{"formula": "C6H17GeN3S3", "sg": "P-1, triclinic", "xc": "r2SCAN+rVV10", "electron effective mass [m_e]": 4.30}
{"formula": "CuPt4Sr2Sb3", "sg": "P-4m2, tetragonal", "xc": "r2SCAN meta-GGA", "calculated electronic band gap Eg with SOC included [eV]": 0.00}
{"formula": "FrK2ScP2O8", "sg": "P-3m1, trigonal", "xc": "r2SCAN meta-GGA", "2p orbital population per O atom (occupied states)": 5.1, "normalized first moment of the occupied O 2p projected density of states about the VBM [eV]": -2.53}
{"formula": "Zn3Ag9La", "sg": "C2/m, monoclinic", "xc": "r2SCAN meta-GGA", "interband imaginary permittivity ε″ at 0.5 eV": 107, "interband imaginary permittivity ε″ at 0.75 eV": 67, "interband imaginary permittivity ε″ at 1 eV": 49, "interband imaginary permittivity ε″ at 1.25 eV": 33, "interband imaginary permittivity ε″ at 1.5 eV": 21, "interband imaginary permittivity ε″ at 2 eV": 10}
{"formula": "Mg6Y3La", "sg": "P21/m, monoclinic", "xc": "r2SCAN meta-GGA", "5d orbital population per La atom (occupied states)": 3.1, "normalized first moment of the occupied La 5d projected density of states about EF [eV]": -1.19, "4f orbital population per La atom (occupied states)": 0.1, "normalized first moment of the occupied La 4f projected density of states about EF [eV]": -0.64, "4d orbital population per Y atom (occupied states)": 2.6, "normalized first moment of the occupied Y 4d projected density of states about EF [eV]": -1.11}
{"formula": "Ca3As4", "sg": "Fdd2, orthorhombic", "xc": "r2SCAN+rVV10", "⟨q_Bader⟩(Ca) [e]": 1.42, "⟨q_Bader⟩(As) [e]": -1.07}
{"formula": "Au4Pd4Ba3", "sg": "I-43m, cubic", "xc": "r2SCAN meta-GGA", "average Bader volume per Ba atom [Å³]": 27.6, "average Bader volume per Pd atom [Å³]": 19.3, "average Bader volume per Au atom [Å³]": 29.3}
{"formula": "Ga6InZn2", "sg": "P4/mmm, tetragonal", "xc": "r2SCAN meta-GGA", "average Bader volume per Zn atom [Å³]": 16.8, "average Bader volume per In atom [Å³]": 23.7, "average Bader volume per Ga atom [Å³]": 18.0}